{"compound": "AgGaSn", "space_group": "R3m", "method": "PBEsol", "formation enthalpy [eV/atom]": 0.07}
{"compound": "ZrNbC", "space_group": "R3m", "method": "AM05", "remark": "doubtful: it includes the strain energy of another functional's geometry", "formation enthalpy [eV/atom]": -0.55}
{"compound": "Ga3N2P", "space_group": "Imm2", "method": "PET-OMAD-S (machine-learned potential)", "formation enthalpy [eV/atom]": -0.39}
{"compound": "VMo2B6", "space_group": "R-3m", "method": "PET-OMAD-S (machine-learned potential)", "formation enthalpy [eV/atom]": -0.48}
{"compound": "NaLi2Sb", "space_group": "Fm-3m, No. 225", "method": "PET-OMAD-S (machine-learned potential)", "formation enthalpy [eV/atom]": -0.59}
{"compound": "CdHgSSe", "space_group": "P3m1, No. 156", "method": "PET-OMAD-S (machine-learned potential)", "formation enthalpy [eV/atom]": -0.38}
{"compound": "WTiN", "space_group": "Pmn21, No. 31", "method": "PBEsol", "formation enthalpy [eV/atom]": -0.97}
{"compound": "BaCa2Sb2", "space_group": "P-3m1, No. 164", "method": "PBEsol+D3(BJ)", "formation enthalpy [eV/atom]": -1.05}
{"compound": "Hf2CSn MAX phase", "method": "PBEsol", "formation enthalpy [eV/atom]": -0.85}
{"compound": "LiGa2Ge", "space_group": "Fm-3m, No. 225", "method": "r²SCAN", "formation enthalpy [eV/atom]": 0.06}
{"compound": "AuGa2", "space_group": "Fm-3m, No. 225", "method": "PBEsol", "formation enthalpy [eV/atom]": -0.25}
{"compound": "Cu2ScGaO4", "space_group": "R-3m, No. 166", "system": "2/2 superlattice", "method": "r²SCAN", "formation enthalpy [eV/atom]": -2.05}